Calculated properties

We ran r2SCAN on HSE06 geometries on Ge on Si's site next to interstitial Si in diamond cubic Si (Fd-3m) (charge +1, spin 1/2, about Cs symmetry, nucleus: Si with 5 Si at 2.35 to 2.47 Å, 2.41 Å from the atom with the most spin, mean of 2 alike) (remark: this charge is never the stable one; the isotropic part lacks core polarization) and found that its ²⁹Si Fermi contact term is -42.3 MHz and its anisotropic ²⁹Si hyperfine constant b (A∥ = a + 2b) is -2.83 MHz.

We ran DD-PBE0 on HSE06 geometries on P on Si's site next to a vacancy of N in β-Si3N4 (P63/m) (charge -1, spin 1/2, on the N site with 3 Si at a mean 1.74 Å, about C1 symmetry, nucleus: Si with 3 N at 1.80 to 1.81 Å, 2.69 Å from the atom with the most spin) (remark: this charge is never the stable one; the isotropic part lacks core polarization) and found that its ²⁹Si Fermi contact term is -425 MHz and its anisotropic ²⁹Si hyperfine constant b (A∥ = a + 2b) is -20.7 MHz.

When the B-P pair (BSi–PSi) in α-quartz silica (charge -1, spin 1/2, about C1 symmetry, nucleus: Si with 4 O at 1.60 to 1.63 Å, 3.13 Å from the atom with the most spin) is calculated with r2SCAN on HSE06 geometries (remark: this charge is never the stable one; the isotropic part lacks core polarization), the ²⁹Si Fermi contact term is -11.5 MHz and the anisotropic ²⁹Si hyperfine constant b (A∥ = a + 2b) is -2.19 MHz.

When the B-N pair (BC–NC) in 4H-silicon carbide (4H polytype, charge +1, spin 1/2, on the hexagonal site of C and the quasi-cubic site of C, about C1 symmetry, nucleus: Si with 3 C at 1.89 to 1.90 Å and 1 B at 1.92 Å, 1.92 Å from the atom with the most spin) is calculated with DFT-HSE06 (remark: the isotropic part lacks core polarization), the ²⁹Si Fermi contact term is 20.4 MHz and the anisotropic ²⁹Si hyperfine constant b (A∥ = a + 2b) is 0.20 MHz.

When a nitrogen–silicon divacancy (VN–VSi) in orthorhombic Si2N2O (disilicon dinitride oxide) (Cmc2_1) (charge 0, spin 1/2, about C1 symmetry, nucleus: Si with 1 O at 1.63 Å and 3 N at 1.72 to 1.73 Å, 1.72 Å from the atom with the most spin, mean of 2 alike) is calculated with PBEsol on HSE06 geometries (remark: the isotropic part lacks core polarization), the ²⁹Si Fermi contact term is 27.8 MHz and the anisotropic ²⁹Si hyperfine constant b (A∥ = a + 2b) is -0.77 MHz.

When a vacancy of Ge next to interstitial F in zinc-blende SiGe (F-43m) (an ordered alloy, charge -2, spin 1/2, about Cs symmetry, nucleus: Si with 4 Ge at 2.41 to 2.45 Å, 2.45 Å from the atom with the most spin, mean of 2 alike) is calculated with DFT-HSE06 (remark: the isotropic part lacks core polarization), the ²⁹Si Fermi contact term is -44.3 MHz and the anisotropic ²⁹Si hyperfine constant b (A∥ = a + 2b) is -5.94 MHz.